DFT results

Compound & Space group & System & Functional & Remark & Result \\
\hline
cubic indium oxide & - & gallium at the indium position, on the In site with 6 O neighbours at a mean 2.18 Å, net spin 1 μB at charge +1 and 0 μB at charge 0 & HISS & the host also self-traps holes; such values missed their lab check & vertical photoionization energy (hole release from charge +1) 2.21 eV \\
wurtzite ZnO containing 33.3 at.% magnesium relative to total cations & - & (0001) film at +1% biaxial strain, one quasi-random Zn32Mg16O48 cell, single domain & DFT (LDA) & the same calculation in r2SCAN+rVV10 missed its lab check & piezoelectric constant d33,f of a clamped film (along its normal) 9.00 pm/V \\
gas-phase dissociation C4F10⁺ → C2F5⁺ + C2F5 & - & parent molecule: decafluorobutane & ωB97M-V//ωB97X-D3(BJ) & not checked against measurements & dissociation energy at 0 K 0.89 eV \\
Si vacancy near the interface of HfO2/SiO2 on Si0.75Ge0.25(001) strained to Si & - & 7.3 Å into the Si0.75Ge0.25 from interface 1, the upper (001) face of Si0.75Ge0.25 against SiO2, at a site bonded to 2 Ge + 2 Si & DFT-r2SCAN & one site in one model; one charge is only metastable; not converged with the cell's size; a charge may be bound only by the small cell; an unsure charge correction; the same calculation in HSE06 missed its lab check & transition level above valence band of Si0.75Ge0.25 (0/-4) -0.20 eV; transition level above valence band of Si0.75Ge0.25 (-2/-4) -0.76 eV \\
cubic IrAl & Pm-3m & freestanding 0.42 nm (110) film, 2 atomic layers, 300 K, current along [1-10] & DFT-r2SCAN & not checked against measurements & ballistic conductance per width 7.44 G₀/nm; ballistic conductance per cross-sectional area 1.36 ×10¹⁵ S/m²; ratio to the bulk's ballistic conductance per area 4.45; ratio to the bulk's conductivity (at the same constant relaxation time) 3.53 \\
H2O adsorption complex on an isolated two-dimensional WS2 single layer & - & coverage 0.72 per nm², intact & r2SCAN+rVV10 & not checked against measurements & adsorption energy (negative if bound) -0.14 eV \\
a single Cu adatom on two layers of pseudomorphic Rh on Cu(111) & - & - & r2SCAN+rVV10 & the adatom is partly embedded, or the surface buckles under it; probably depends on the cell's size; the slab's magnetism may be an artefact; the added element's arrangement is assumed & distance to the nearest Rh atom (at its lowest site) 2.50 Å; height above the clean surface's outermost atom (at its lowest site) 1.56 Å; Bader charge (at its lowest site) 0.21 e; magnitude of its Hirshfeld spin moment (at its lowest site) 0.02 μB \\
loss of hydrogen to the surface, cyclo[CH2CH2CH2CH2CH2]* → cyclo[CH2CH2CH2CH2CH]* + H*, on Si-terminated C54-TiSi2(111) & - & - & harmonic transition-state theory on RPBE//rev-vdW-DF2 & - & log10 of the backward rate constant in s⁻¹ (300 °C, per site at unit coverages) 1.1; log10 of the reaction probability per collision from the gas (300 °C) -20.7 \\